Computed values

fcc Cu asymmetric 52.2° Σ75 GB (3 $\bar{4}$ 0)/(2 $\bar{1}$1 10) with H segregation, putative ground state, 4.17 solutes/nm² by r2SCAN (remark: the solute changed the boundary's structure; may depend on the cell's size) -> d$_{min}$(H-Cu) 1.67 angstrom, mean QTAIM charge of the H solute atoms -0.29 e, average Voronoi volume per H solute atom 7.7 Å³